Calculated properties

Task: estimate the transition-state theory on optB88-vdW//r2SCAN+rVV10 result for the reaction O-H* + MoOF4 → O-MoOF3* + HF on amorphous MoO3 with 4.1 OH per nm² (a model of molybdenum's native oxide) (1.46 nm² cell, gas at 10 Pa) (remark: r2SCAN+rVV10 missed its lab check on sticking probabilities; a lower path may exist; from a constrained structure, not a true saddle; one patch of a glass that a learned potential made; other bonds change too; the product isn't quite the equation's; with estimated vibrations).
Answer: log10 of the net rate per site in s⁻¹ at 150 °C, for this reaction in the absence of competing ones 2.0, log10 of the net rate per site in s⁻¹ at 250 °C, for this reaction in the absence of competing ones 2.2, log10 of the net rate per site in s⁻¹ at 350 °C, for this reaction in the absence of competing ones 2.2 and log10 of the net rate per site in s⁻¹ at 450 °C, for this reaction in the absence of competing ones 2.1

Task: estimate the rev-vdW-DF2//r2SCAN+rVV10 result for the removal of one surface atom as Ni(g) on Ni(111) surface carrying 9.6 adsorbed hydrogen atoms per nm², with no termination before adsorption (cell area 0.62 nm²) (remark: not checked against measurements; an upper bound; its electronic state is in doubt).
Answer: E_removal (easiest site found, any ligands from the surface) 6.16 eV

Task: estimate the scalar-relativistic Hartree-Fock result for the Cu–Rb pair (neutral atoms, isolated) (lowest-energy state found, with respect to the isolated atoms) (remark: not checked against measurements).
Answer: potential energy of interaction with the atoms 2 Å apart 3.046 eV, potential energy of interaction with the atoms 2.2 Å apart 1.767 eV and potential energy of interaction with the atoms 2.4 Å apart 0.997 eV

Q: What does PBE0-D3(BJ)//ωB97X-D3(BJ) give for the gas-phase dissociative ionization e⁻ + ZnMeI → ZnI + CH3⁺ + 2 e⁻ (remark: not checked against measurements)?
A: The 0 K thermochemical limit for the reaction is 12.95 eV.

Q: What does transition-state theory on rev-vdW-DF2//r2SCAN+rVV10 give for MoCl5 adsorbed on a full inhibitor layer of 1,3-dimethylimidazol-2-ylidene (bound by IMe → C5H7N2* + ½ H2; 2.6 per nm²) on bare Mo(110) (1.54 nm² cell, gas at 10 Pa) (remark: not checked against measurements; with estimated vibrations)?
A: The common logarithm of the fraction of sites occupied by the intact molecule at equilibrium at 400 °C, disregarding reactions is 0.0.

Q: What does PBE0-D3(BJ) on r2SCAN+rVV10 geometries give for the reaction Si-O + HCl → Si-Cl + H-O of one molecule with one Si-O bond in organosilicate glass (SiCOH) with two methyl groups to three Si (modelled as Si27C18O45H54) (at one 1.65 Å bond picked for a low transition state, with the attacked Si bonded to 3 O and 1 C, and the leaving O to 2 Si at an angle of 127° to the bond) (remark: barely checked against measurements; the glass is a bond-switching model; probably about 0.2 eV too low, to judge by coupled cluster on molecules)?
A: The energy of the activated complex relative to the free gas and the bare glass is 0.76 eV and the activation energy relative to the molecule's lowest-energy state next to the bond is 0.97 eV.

Task: estimate the DFT (r2SCAN) result for a Ga atom (bonded to 4 O; to 5 O without the defect; 3.90 Å from the defect) at interstitial H (charge -1; as H on metal; nearest metals Ga at 1.7 Å, In at 2.3 Å, Ga at 2.5 Å, In at 2.8 Å and In at 3.1 Å) in amorphous indium-gallium oxide (1:5 In:Ga) (remark: not checked against measurements; a learned potential made the glass; usually not the lowest form at this charge; without the cell's charged background, about 0.2 eV higher per unit of positive charge; with the core hole its sign may differ).
Answer: initial-state Ga 1s core-level binding energy shift relative to the Ga average in the defect-free film 0.03 eV and initial-state Ga 1s core-level shift (CLS) from the same atom's binding energy in the pristine structure -0.09 eV

Q: What does RPBE//rev-vdW-DF2 give for the decomposition of adsorbed SiI2N(C(CH3)(NCH3))(CH3) to adsorbed SiIN(C(CH3)(NCH3))(CH3) and adsorbed I over the Ni/Si-terminated (111) surface of NiSi?
A: The activation energy (Ea) relative to the adsorbed reactant state is 0.14 eV.